The reaction NH2* + Si(nBu)(OH)3 → C4H11O3Si* + NH3 (Si(nBu)(OH)3 = butyltrihydroxysilane) on NH₂/NH-terminated amorphous Si₃N₄ (4.3 NH₂/nm², 4.3 NH/nm²) (surface cell area 1.16 nm², p = 10 Pa) was studied in transition-state theory on optB88-vdW//r2SCAN+rVV10 (remark: r2SCAN+rVV10 missed its lab check on sticking probabilities; its edge-sharing tetrahedra may be unusually reactive; one patch of a glass that a learned potential made; the slab has a lower form; with estimated vibrations), where its activation energy of the reaction from the adsorbed state, from the local Arrhenius slope at 250 °C equals 1.09 eV, its log10 of the first-order rate constant for reaction of the adsorbed species, in s⁻¹, at 250 °C equals 1.8, its log10 of the reverse rate constant in s⁻¹ at 250 °C equals -0.7 and its log10 of the reactive uptake coefficient at 250 °C equals -4.4.
A surface Si atom (bonded to 3 O, and to S of the adsorbate; 1.3 Å below the adsorbate-free surface's top heavy atom) beside adsorbed atomic S on a-SiO₂ (4.1 OH/nm²) (coverage 0.69 × 10¹⁴ cm⁻²) was studied in PBEsol ΔSCF on r2SCAN+rVV10 geometries (remark: its lab check passed, but had no case like this; one small patch, and a learned potential made the glass; the surface is metastable, as it has a lower form; a bond of the surface opens), where its Si 2p3/2 binding energy (referenced to the vacuum level of the adsorbate-free surface, calibrated to one measured line) equals 108.37 eV and its ΔEB(Si 2p3/2) relative to the substrate line equals -0.22 eV.